Simulation summary

compound & space group & system & functional & remark & E_surf [J m-2] & observed \\
\hline
cubic rubidium sodium cobalt fluoride (Rb2NaCoF6) & Fm-3m & (110) surface, slab thickness = 6.1 Å & SevenNet-l3i5 (machine-learned potential) & - & 0.44 & - \\
(11-20)-oriented rhombohedral Al1 As2 Ga3 P2 surface & R3m & slab thickness = 7.9 Å & DFT (LDA) & doubtful: it includes the strain energy of another functional's geometry & 0.90 & - \\
monoclinic Fe2Co5 intermetallic & C2/m & (100) surface, slab thickness = 7.9 Å & MACE-MPA-0 (machine-learned potential) & - & 2.63 & - \\
orthorhombic CsI3 (cesium triiodide) & Pnma & (001) surface, slab thickness = 15.1 Å & DFT-PBEsol & - & 0.09 & - \\
LiAlO2 & P41212 & (001) surface, 7.8 Å film & WC & - & 1.86 & - \\
orthorhombic hafnium zirconium titanium nitride (HfZrTiN3) & Imm2 & (010) surface, slab thickness = 6.7 Å & PET-MAD-S 1.6 (machine-learned potential) & - & 1.42 & - \\
Au & Fm-3m & (111) surface, 21.6 Å film & DFT-PBE & - & 0.72 & Au (Fm-3m): mean surface energy 1.4 J/m² (solid-vapor) \\
(11-20)-oriented trigonal C1 N1 Ta1 Zr1 surface & P3m1 & slab thickness = 9.4 Å & MACE-MPA-0 (machine-learned potential) & - & 2.53 & - \\